DFT results

Mg2ZnIn in Pmmm
functional: DFT-r2SCAN
energy of formation: -0.07 eV/atom

Tl2BiInI6 in R3
functional: r2SCAN+rVV10
energy of formation: -0.55 eV/atom

Ru5Ir3 in Cmmm
functional: DFT-r2SCAN
energy of formation: -0.01 eV/atom

Ba3Th2HfAs6 in C2/m
functional: r2SCAN+rVV10
energy of formation: -1.46 eV/atom

ZnCa2Ge2 in C2/m
functional: DFT-r2SCAN
energy of formation: -0.64 eV/atom

K2LaAcO4 in P2/m
functional: DFT-r2SCAN
energy of formation: -2.81 eV/atom

ScNbP2O12S in Cc
functional: DFT-r2SCAN
energy of formation: -2.53 eV/atom

GaZn4Ag8 in C2/m
functional: DFT-r2SCAN
energy of formation: -0.01 eV/atom

Pd2BaP in Cmmm
functional: DFT-r2SCAN
energy of formation: -0.84 eV/atom

NiRa2Sb2 in C2/m
functional: r2SCAN+rVV10
energy of formation: -0.78 eV/atom

Pt2Mg in Cmcm
functional: DFT-r2SCAN
energy of formation: -0.67 eV/atom

Rb3TaPo3Se in R3m
functional: r2SCAN+rVV10
energy of formation: -0.85 eV/atom